With hybrid DFT (HSE06), we obtain for a defect pair of P incorporated on the Se sublattice and Ta incorporated on the W sublattice in 2H-WSe2 [P6_3/mmc, No. 194] (2H polytype, at the measured lattice, charge 0, Cs symmetry, local vibrational mode: the 2nd highest of 3) a harmonic vibrational wavenumber of 366 cm⁻¹. Calculations on a gain peak (mostly the O-C stretch of CH3 bonded to O; the lower in wavenumber of 2 such) in the infrared difference spectrum (after less before, reacting groups only, field normal to the surface, 20 cm-1 line width) of the step O-H* + Si(nPr)(OMe)3 → O-Si(OMe)3* + C3H8 on amorphous SiO2 surface model (OH coverage = 4.1 nm⁻²) (slab model with a cell area of 1.5 nm²) with r2SCAN+rVV10 (remark: such values missed their lab check in r2SCAN+rVV10; one small patch, and a learned potential made the glass; the product may have lower forms) yield an ω_harm of 1066 cm⁻¹. Calculations on the band of the Hf-O stretch of OH bonded to two Hf (mixed with the bend of OH bonded to two Hf; the higher in wavenumber of 2 such; one mode per cell) at the reacting site after the step O-H* + HfBr4 → O-HfBr3* + HBr on hydroxylated (-111) surface of monoclinic HfO2 with 2.3 terminal OH/nm² and 2.3 bridging OH/nm² (slab model with a cell area of 1.3 nm²) with rev-vdW-DF2 (remark: such values missed their lab check in r2SCAN+rVV10; the product may have lower forms; less sure, as it couples to atoms that were held) yield an ω_harm of 594 cm⁻¹. Calculations on the band of the bend of OH bonded to two Zn (mixed with the bend of OH bonded to Ga; the higher in wavenumber of 2 such; one mode per cell) at the reacting site before the step O-H* + O-SiH2(NHtBu)* → (O)2SiH2* + tBuNH2 (earlier: SiH2(NHtBu)2 binds at O-H and loses NHtBu as tBuNH2) on amorphous InGaZnO4 surface model (OH coverage = 6.9 nm⁻²) (slab model with a cell area of 1.2 nm²) with r2SCAN+rVV10 (remark: such values missed their lab check in r2SCAN+rVV10; one small patch, and a learned potential made the glass) yield an ω_harm of 883 cm⁻¹ and a harmonic frequency with H replaced by D of 655 cm⁻¹. Calculations on Si incorporated on the La sublattice in hexagonal La2O3 (charge +1, nearly C3v symmetry, local vibrational mode: the 3rd highest of 3, mainly a stretch of O-Si) with RPBE at r2SCAN's lattice (remark: its lab check passed, but had no case like this) yield a harmonic vibrational wavenumber of 750 cm⁻¹. Calculations on the band of the umbrella of CH3 bonded to N (mixed with the antisymmetric deformation of CH3 bonded to N; 6 modes per cell) at the reacting site after the step O-H* + Hf(NMe2)4 → O-Hf(NMe2)3* + HNMe2 on (0001) surface of β-Si3N4 bearing 6.0 OH and 6.0 NH per square nanometer (slab model with a cell area of 1.5 nm²) with rev-vdW-DF2 (remark: such values missed their lab check in r2SCAN+rVV10; the product may have lower forms) yield an intensity-weighted average harmonic wavenumber of 1412 cm⁻¹. With r2SCAN+rVV10, we obtain for the band of the Ge-Si stretch of SiH3 bonded to Ge (one mode per cell) at the reacting site after the step Si2H6(g) → SiH3* + SiH3* (at two bonded surface atoms (bare Si and bare Ge)) on H-terminated Si(110) (apart from the reaction site) (slab model with a cell area of 1.3 nm²) (remark: the product may have lower forms; less sure, as it couples to atoms that were held) an ω_harm of 338 cm⁻¹ and a harmonic frequency with H replaced by D of 327 cm⁻¹. With HSE06 at r2SCAN's lattice, we obtain for a defect pair of O incorporated on the As sublattice and Si incorporated on the Ga sublattice in cubic GaAs (charge +2, Cs symmetry, local vibrational mode: the 2nd highest of 4) a harmonic frequency calculated in the 64-atom host supercell with one k-point of 411 cm⁻¹. With DFT (r2SCAN), we obtain for a defect pair of C on a lattice site and N on a lattice site in diamond-cubic Ge (at the measured lattice, charge -1, C3v symmetry, local vibrational mode: the highest of 3, 2-fold degenerate) (remark: a nearby empty level may soften the modes too much; the cell may be too small) a harmonic vibrational wavenumber of 667 cm⁻¹, a harmonic frequency calculated in the 64-atom host supercell with one k-point of 699 cm⁻¹ and a harmonic LVM frequency (defect carbon as ¹³C instead of ¹²C) of 642 cm⁻¹. Calculations on the band of the antisymmetric Mo-N stretch of N bonded to two C and two Mo (mixed with the skeletal bend at N bonded to two C and two Mo; one mode per cell) at the reacting site before the step NMe2* + H* → HNMe2 (earlier: HNMe2 dissociates at a bond to H) on uncovered (110) face of molybdenum (slab model with a cell area of 1.1 nm²) with r2SCAN+rVV10 (remark: such values missed their lab check in r2SCAN+rVV10) yield an ω_harm of 407 cm⁻¹ and a harmonic frequency with H replaced by D of 368 cm⁻¹. Calculations on the band of the bend of CH bonded to two C and Ru (the 2nd highest in wavenumber of 6 such; one mode per cell) at the reacting site after the step RuCp2 → Ru(C5H5)* + C5H5* on uncovered (110) face of tungsten (slab model with a cell area of 1.1 nm²) with r2SCAN+rVV10 (remark: such values missed their lab check in r2SCAN+rVV10; the product may have lower forms) yield an ω_harm of 1277 cm⁻¹ and a harmonic frequency with H replaced by D of 1002 cm⁻¹. With rev-vdW-DF2, we obtain for the band of the antisymmetric C-H stretch of CH3 bonded to N (the lower in wavenumber of 2 such; 4 modes per cell) at the reacting site after the step Ti(NMe2)4 → Ti(NMe2)3* + NMe2* on Ru(0001), with a quarter layer of O in hcp hollows (2×2) (1.0 nm² cell) (remark: such values missed their lab check in r2SCAN+rVV10; the product may have lower forms) an intensity-weighted average harmonic wavenumber of 2888 cm⁻¹.